DFT results

| crystal | space group | system | functional | result |
|---|---|---|---|---|
| Ru₂Rh intermetallic | P3m1, No. 156 | substitutional Pd impurity at the Rh site (site 4 of 4), Pd doping level: 8.33% | DFT (LDA) | D(E) averaged from about 0.4 eV below to about 0.4 eV above EF 0.981 states/eV per atom |
| Pb7S3Se4 | C2/m | - | DFT (LDA) | calculated largest eigenvalue gap in the neighborhood of the Fermi level 0.247 eV; calculated ε(lowest unoccupied) − ε(highest occupied) 0.247 eV |
| MnCo4Ni8 | C2/m | - | PET-OMat-S (machine-learned potential) | VRH shear modulus G 88.41 GPa; VRH-averaged elastic modulus E 226.2 GPa; VRH Poisson's ratio 0.279; speed of sound (longitudinal, polycrystalline) 5.703 km s⁻¹; transverse sound velocity vt of the polycrystalline aggregate 3.156 km s⁻¹; θD^el 471.5 K |
| GaInGe₂Te₆ | P312, No. 149 | - | r2SCAN+D3(BJ) | VRH shear modulus G 14.90 GPa; VRH-averaged elastic modulus E 37.76 GPa; ΔE_mix vs. P3̄1m InGeTe₃ and P3̄1m GaGeTe₃ 2.114 meV per atom; VRH Poisson's ratio 0.268 |